NiCrIO6 [P42nm] | r2SCAN+U | formation energy -1.17 eV per atom
pyrochlore La2Hf2O7 [Fd-3m] | DFT (r2SCAN) | formation energy -3.85 eV per atom
TlAtF6 [R-3] | the RPA on the volume (on PBE's orbitals) | volume by the RPA 17.40 Å³ per atom
Y₂FeC₄ [Ibam, No. 72] | DFT (r2SCAN) (remark: the magnetic order is undecided) | magnetic moment 0.00 μB per atom
NbI₂Cl [C2/m, No. 12] | r2SCAN+rVV10 | magnetic moment 0.00 μB per atom
BaZnF₄ [Cmcm, No. 63] | r2SCAN+rVV10 | formation energy -3.42 eV per atom
Ba₄CeMn₃O₁₂ [R3̄m, No. 166] | DFT (PBE) | largest atomic moment 2.29 μB | magnetisation 0.00 T | lead of parallel spins over the best other order -74 meV per magnetic atom
GeV₄S₈ [F4̄3m, No. 216] | DFT (r2SCAN) | spin polarisation of a current along its best direction 0.0 % | largest altermagnetic splitting 0.00 eV | mean altermagnetic splitting 0.000 eV | lead of the best altermagnetic order over the best other -9.8 meV per magnetic atom